Simulation summary

With an optimally tuned hybrid (PBE-based), we obtain for rock-salt calcium oxide a theoretical band gap indirectness (E$_{dir}$ − E$_{g}$) from the optimally tuned hybrid of 0.43 eV, a tuned fraction of short-range exact exchange of 28.1 % and a quadratic spread of the Wannier function used to tune the functional of 1.14 Å².